Task: estimate the rev-vdW-DF2 result for a bilayer of WSiGeN4 (N-Si-N-W-N-Ge-N from the bottom) on MoSi2N4 in AbBcBbA CbBaBbC stacking (sites lettered from the bottom, anions in capitals, strained to a common lattice) (remark: not checked against measurements).
Answer: energy relative to AbBcBbA BaAcAaB stacking 43.00 meV per unit cell, interlayer spacing between the facing atomic planes 3.130 Å, electrostatic potential step (vacuum above minus below) -548.6 mV, interlayer shear mode of rigid layers 8.0 cm-1 and interlayer breathing mode of rigid layers 27.1 cm-1

Task: estimate the rev-vdW-DF2 result for an antiparallel bilayer of WGe2N4 midway between AbBcBbA BaAcAaB and AbBcBbA CbBaBbC stacking (sites lettered from the bottom, anions in capitals) (remark: not checked against measurements).
Answer: energy relative to AbBcBbA BaAcAaB stacking 34.55 meV per unit cell and interlayer spacing between the facing atomic planes 2.998 Å

Task: estimate the HSE06-D3(BJ) on r²SCAN+rVV10 geometries result for a bilayer of WSiGeN4 (N-Ge-N-W-N-Si-N from the bottom) on WSi2N4 midway between AbBcBbA BaAcAaB and AbBcBbA CbBaBbC stacking (atomic planes listed from the bottom, A/B/C for anions, layers strained to share one in-plane unit cell) (remark: not checked against measurements; sensitive to the layer spacing, which this method didn't relax).
Answer: energy relative to AbBcBbA BaAcAaB stacking 48.15 meV per unit cell